{"formula": "non-crystalline InGaZnO4 formed by cooling at 270 kelvin per picosecond", "case": "Ga atom (bonded to 5 O; 3.74 Å from the defect) at an O vacancy holding one H (charge -1; as H on metal; the missing O was bonded to 2 In and 2 Zn; nearest metals Zn at 1.9 Å, In at 2.0 Å, In at 2.5 Å, Zn at 2.8 Å and In at 3.5 Å)", "xc": "HSE06 on r2SCAN geometries", "remark": "such values missed their lab check; a learned potential made the glass; metals trap two of the electrons, and in HSE06 such forms are almost never as stable as charge +1; includes a lasting rearrangement of the glass", "quadrupole coupling C_Q of ⁷¹Ga [MHz]": -24.9}